Calculated properties

At the DFT (r2SCAN) level, Tl4GeS4 (Cc) shows an electronic contribution to the dielectric constant from r2SCAN of 7.70.